First-principles data

## Hf2CaN3 (space group Immm)
r²SCAN results
shear modulus μ: 73 GPa
Young's modulus: 190 GPa

## NaLi3S2 (space group P21/m)
r²SCAN results
volumetric mass density: 1.90 g/cc
formation energy ΔEcp relative to the most competing phases: 41 meV atom⁻¹
cohesive energy (E_coh): 3.37 eV per atom

## PtIrRh (space group P-3m1)
r²SCAN results
K0: 306 GPa

## KTmZrSe4 (space group P-1)
r2SCAN+rVV10 results
remark: 4f levels left out
computed band gap Eg: 1.52 eV